First-principles data

## rhombohedral WP2H (space group R-3m, No. 166)
r²SCAN+rVV10 results
crystal density: 6.95 g/cc
formation energy ΔE_cp relative to the most competing phases: 62 meV/atom
crystal binding energy relative to isolated atoms: 4.71 eV atom⁻¹

## cubic thallium(I) chloride (space group Pm-3m, No. 221)
r²SCAN results
crystal density: 7.04 g/cc
crystal binding energy relative to isolated atoms: 2.87 eV atom⁻¹
experimental value: density = 7.018 g/cm³ (CsCl type, 298 K, X-ray density), cohesive energy = 508 kJ/mol, or 2.63 eV per atom (heats of formation)